formula; symmetry; case; theory; remark; result; experiment
GaScN2; P3m1; biaxially strained by +4.5% in the (11-20) plane; WC; doubtful; hole mass (harmonic mean over directions) 0.870 m_e; -
chalcopyrite silver indium sulfide; -; -; r2SCAN+rVV10; -; hole mass (harmonic mean over directions) 0.342 m_e; -
Cs2Pb2Cl3I3; Pmm2; at 0.5 GPa; DFT-PBEsol; -; hole mass (harmonic mean over directions) 0.241 m_e; -
InAlO3; R-3c; -; PBE+D3; -; hole mass (harmonic mean over directions) 1.674 m_e; -
M'-yttrium tantalate; P2/c; -; DFT-PBE; -; hole mass (harmonic mean over directions) 2.079 m_e; -
SnGe2SiO8; Cmm2; -; DFT (LDA); -; hole mass (harmonic mean over directions) 1.350 m_e; -
Ti2ZrBa3O9; Amm2; biaxially strained by +1% in the (001) plane; DFT (LDA); -; hole mass (harmonic mean over directions) 1.341 m_e; -
LiNbO3-type zinc metagermanate; R3c; (0001) plane strained biaxially by +2%, remaining dimensions unchanged; PBE+D3; doubtful; hole mass (harmonic mean over directions) 3.465 m_e; -
K2ZrO3; Pnma; +4.5% shear strain between [001] and [010]; DFT-PBEsol; -; "hole mass (harmonic mean over directions) 2.332 m_e; energy relative to the unstrained cell 2.180 meV/atom; shear stress 0.875 GPa"; -
PbMgS2; R-3m; -; DFT (LDA); -; hole mass (harmonic mean over directions) 0.304 m_e; -
Rb4Si2GeCS2; Cm; +1.6% uniaxial strain along [100]; GLLB-SC; doubtful; hole mass (harmonic mean over directions) 2.084 m_e; -
Sr2PtSO6; C2/m; -; DFT-PBE; doubtful; hole mass (harmonic mean over directions) 3.008 m_e; -
ZnCdGaSc3O8; R3m; -; DFT-PBEsol; doubtful; hole mass (harmonic mean over directions) 1.498 m_e; -
rock-salt PbSe; Fm-3m; +1% biaxial strain in the (111) plane; DFT-PBE; -; "hole mass (harmonic mean over directions) 0.137 m_e; energy relative to the unstrained cell 1.247 meV/atom; mean in-plane stress, positive in tension 0.679 GPa"; unstrained PbSe (halite, Fm-3m): hole mass 0.34 m_e
Cd2SeSO8; Amm2; -; DFT-PBEsol; -; hole mass (harmonic mean over directions) 1.579 m_e; -
InCu2ScO4; C2/m; uniaxially strained by -0.75% along [001]; DFT (r2SCAN); doubtful; hole mass (harmonic mean over directions) 3.514 m_e; -
hexagonal diamond silicon; -; (0001) plane strained biaxially by +4.5%, remaining dimensions unchanged; DFT (LDA); doubtful: the gap is so narrow that the bands may be inverted; hole mass (harmonic mean over directions) 0.221 m_e; unstrained Si (Fd-3m): hole mass 0.49 m_e (300 K)
lanarkite-type dilead molybdate; -; uniaxial ε_[010] = +2%, ε_⊥ = 0; LAK; -; hole mass (harmonic mean over directions) 2.273 m_e; -
NaO3Cl; P21/m; -; PBEsol+D3; -; "hole mass (harmonic mean over directions) 2.352 m_e; shear modulus (Hill average) 16.84 GPa; Young's modulus (Hill average) 43.71 GPa; Poisson's ratio (Hill average) 0.298; longitudinal speed of sound in a polycrystal 4.663 km/s"; NaO3Cl (cubic, P213): shear modulus 13.56 GPa (298 K, Hill average of single-crystal constants, resonance), Poisson's ratio 0.277 (298 K, Hill average of single-crystal constants, resonance), longitudinal speed of sound 4.209 km/s (298 K, Hill average of single-crystal constants, resonance)
CuCrS2; R-3m; -; DFT-PBEsol; doubtful; hole mass (harmonic mean over directions) 0.497 m_e; -
MgGe3Zn2O6; P3m1; lattice fixed to that of MgSn3Zn2O6; DFT-PBEsol; doubtful; hole mass (harmonic mean over directions) 1.819 m_e; -
Ba2ZrTiO6; P4/mmm; -; GLLB-SC; doubtful; hole mass (harmonic mean over directions) 1.814 m_e; -
Ga4Al2P3As3; P1; -; r2SCAN+D3(BJ)-ATM; -; hole mass (harmonic mean over directions) 0.228 m_e; -
GaAlNP; Cm; -3% biaxial strain in the (010) plane, other dimensions held; DFT-PBEsol; -; "hole mass (harmonic mean over directions) 0.314 m_e; mean in-plane stress, positive in tension -8.811 GPa"; -
Mn3LiKO6; C2; -; DFT (r2SCAN); doubtful: the run may have ended in a false, metastable or unconverged electronic or spin state; "hole mass (harmonic mean over directions) 3.069 m_e; largest spin moment on one atom 3.677 μB"; -
Sn3GeO8; C2/m; biaxially strained by +1% in the (001) plane; DFT-PBEsol; -; "hole mass (harmonic mean over directions) 1.448 m_e; energy relative to the unstrained cell 1.770 meV/atom; mean in-plane stress, positive in tension 2.681 GPa"; -
BiSbO4 (bismuth antimonate); P21/c; biaxially strained by -3% in the (001) plane; DFT-PBEsol; doubtful; hole mass (harmonic mean over directions) 1.544 m_e; -
Ga6NP5; C222; biaxially strained by +1.2% in the (001) plane; DFT-PBE; -; "hole mass (harmonic mean over directions) 0.185 m_e; energy relative to the unstrained cell 2.391 meV/atom; mean in-plane stress, positive in tension 1.675 GPa"; -
ZrCl4 (zirconium tetrachloride); P2/c; at 4 GPa; PBE+D3(BJ); doubtful; hole mass (harmonic mean over directions) 1.246 m_e; -
InYF6; P4/mmm; biaxially strained by -1.5% in the (110) plane; DFT (r2SCAN); doubtful; hole mass (harmonic mean over directions) 3.434 m_e; -
PbCd3Se2Te2; Pm; -; DFT (LDA); doubtful; hole mass (harmonic mean over directions) 1.257 m_e; -
Sn2CaBaO6; P4/mmm; -; DFT-PBE; doubtful; hole mass (harmonic mean over directions) 1.066 m_e; -